{"compound": "Mn₃Ir", "space_group": "Pm3̄m, no. 221", "system": "(111) facet, 4.1-Å-thick slab", "method": "PBEsol+SOC", "work function [eV]": 5.18}
{"compound": "ZrPdGe", "space_group": "Pnma, no. 62", "system": "(001) facet, 15.4-Å-thick slab", "method": "DFT-PBEsol", "surface energy [J/m2]": 2.36}
{"compound": "AgIn₅", "space_group": "P4/mmm, no. 123", "system": "Mg dopant on an In site (Mg_In) (site 3 of 3), 1 of 20 replaced", "method": "DFT-HSE06", "density of states within about 0.4 eV of the Fermi level [states/eV per atom]": 0.388}
{"compound": "AgCu₆", "space_group": "Immm, no. 71", "method": "CHGNet 0.3.0 (machine-learned potential)", "volume [Å³/atom]": 12.8}
{"compound": "SnS₂", "space_group": "R3̄m, no. 166", "system": "W dopant on a Sn site (W_Sn) (site 1 of 2), 1 of 12 replaced", "method": "PET-OMAD-S (machine-learned potential)", "remark": "doubtful: it includes the strain energy of another functional's geometry", "substitution energy [eV]": 0.06}
{"compound": "Na5AuBrCl3", "space_group": "Cm", "method": "DFT-HSE06", "volume [Å³/atom]": 24.5}
{"compound": "TiSiNbGe₃", "space_group": "C2, no. 5", "system": "(100) facet, 8.6-Å-thick slab", "method": "r2SCAN+SOC", "work function [eV]": 4.38}
{"compound": "Ga2AlP2Sb", "space_group": "Imm2", "method": "DFT-PBEsol", "bulk modulus [GPa]": 72}
{"compound": "CaPtSi", "space_group": "Pnma, no. 62", "system": "(010) facet, 6.5-Å-thick slab", "method": "DFT-PBEsol", "surface energy [J/m2]": 1.17}
{"compound": "ordered CdTe₀.₂₅S₀.₅Se₀.₂₅", "space_group": "Cm, no. 8", "method": "PBEsol+D3(BJ)", "formation energy [eV/atom]": -0.49}
{"compound": "Mn6Co5Ge", "space_group": "Cmmm", "method": "PET-OMat-S (machine-learned potential)", "remark": "without LO-TO splitting", "highest zone-center phonon [cm-1]": 290}
{"compound": "Mg₄Zn₃O₇", "space_group": "Imm2, no. 44", "method": "DFT-HSE06", "theoretical widest gap near the Fermi level [eV]": 4.107, "theoretical gap between filled and empty levels [eV]": 4.107}
{"compound": "TiIr2RhAl4", "space_group": "R-3m", "system": "Ge substituting for Al (8-fold site), 1 in 16", "method": "r2SCAN+D3(BJ)", "remark": "not the ground state", "substitution energy [eV]": 1.21}
{"compound": "Zr₅Sn₄", "space_group": "P6₃/mcm, no. 193", "method": "TM", "density of states within about 0.4 eV of the Fermi level [states/eV per atom]": 0.598}
{"compound": "La₅Ag₄Cu", "space_group": "P4/mmm, no. 123", "system": "(110) facet, 10.4-Å-thick slab", "method": "r2SCAN+rVV10", "surface energy [J/m2]": 0.95}
{"compound": "TlCoB₂O₆", "space_group": "R3̄, no. 148", "system": "Mn dopant on a Co site (Mn_Co), 1 of 4 replaced", "method": "DFT-r2SCAN", "remark": "doubtful: the cells may be in different spin or electronic states, so their differences needn't come from the stated change", "lattice constant a [Å]": 4.772, "lattice constant c [Å]": 15.27, "change in volume per atom [%]": 5.126}
{"compound": "infinite-layer SrCuO2", "space_group": "P4/mmm", "system": "Fe substituting for Cu, 1 in 8", "method": "DFT-PBEsol", "substitution energy [eV]": -1.33}
{"compound": "KYO2", "space_group": "P63/mmc", "system": "(11-20) surface, 8.6 Å film", "method": "PET-OMat-S+D3(BJ) (machine-learned potential)", "surface energy [J/m2]": 1.30}
{"compound": "ordered In₀.₂₅Ga₀.₃₇₅Al₀.₃₇₅N", "space_group": "Cm, no. 8", "system": "neutral vacant N site (Va_N) (site 4 of 8), 32 atoms per supercell", "method": "DFT-PBEsol", "remark": "doubtful", "net spin moment of the cell [μB]": 0.500, "largest spin moment on one atom [μB]": 0.021}
{"compound": "Mg2Pd3Sb", "system": "(11-20) film, about 9 Å thick (on the ordered crystal's own axes), with Cd for the outermost Mg", "method": "DFT-HSE06", "theoretical band gap [eV]": 0.00}
{"compound": "Hf2PdGe2", "space_group": "P4/mbm", "system": "(100) surface, 9.8 Å film", "method": "HSE12", "remark": "doubtful: it includes the strain energy of another functional's geometry", "surface energy [J/m2]": 1.96}
{"compound": "TiMoCN", "space_group": "P3̄m1, no. 164", "system": "Nb dopant on a Ti site (Nb_Ti) (next to 6 N), 1 of 8 replaced", "method": "DFT-HSE06", "substitution energy [eV]": 1.10}
{"compound": "triclinic CuWO₄", "space_group": "P1̄, no. 2", "system": "(110) facet, 10.3-Å-thick slab", "method": "DFT-HSE06", "remark": "not the ground state", "largest spin moment on one atom [μB]": 0.789}
{"compound": "Ta₂Ru", "space_group": "P4/mmm, no. 123", "method": "PET-OMAD-S (machine-learned potential)", "volume [Å³/atom]": 16.2}
{"compound": "BaIrO₂", "space_group": "Cmcm, no. 63", "method": "HISS", "theoretical band gap [eV]": 0.00}
{"compound": "La₂BiSbTe₂", "space_group": "P4̄m2, no. 115", "system": "neutral Te self-interstitial (Teᵢ), 24 atoms per supercell, pure elements as reference", "method": "DFT (LDA)", "remark": "doubtful: it includes the strain energy of another functional's geometry", "formation energy [eV]": 2.47}
{"compound": "YbPtGe", "space_group": "Pnma, no. 62", "system": "(010) facet, 6.5-Å-thick slab", "method": "DFT-HSE06", "remark": "doubtful: it includes the strain energy of another functional's geometry", "surface energy [J/m2]": 1.18}
{"compound": "TiCuGeSi", "space_group": "P4/nmm", "system": "neutral Si vacancy, 32-atom cell", "method": "DFT (LDA)", "density of states within about 0.4 eV of the Fermi level [states/eV per atom]": 0.490}
{"compound": "Fr2AgInCl6", "space_group": "Fm-3m", "system": "neutral In vacancy, 40-atom cell, from the pure elements", "method": "N12", "formation energy [eV]": 4.81}
{"compound": "KIrS2", "space_group": "R3m", "system": "(11-20) surface, 9.2 Å film", "method": "r2SCAN-L", "electron affinity [eV]": 2.95}
{"compound": "Fe₃Ga₂", "space_group": "R3̄m, no. 166", "method": "DFT-PBEsol", "transverse speed of sound in a polycrystal [km/s]": 1.949, "elastic Debye temperature [K]": 279.6}
{"compound": "CaSb2F12", "space_group": "P-1", "system": "sheet, 1 layer", "method": "rVV10", "electron affinity [eV]": 6.13}